Computed values

InₓAl₁₋ₓP (x = 0.6875)/AlAs interface (substrate: GaAs(001)) by HSE06 + SOC -> conduction band discontinuity ΔEc (positive if higher in AlAs) -0.139 eV, valence band discontinuity ΔEv (positive if higher in In₀.₆₈₇₅Al₀.₃₁₂₅P) -0.026 eV, computed band gap Eg of In₀.₆₈₇₅Al₀.₃₁₂₅P 2.137 eV, computed band gap Eg of AlAs 1.971 eV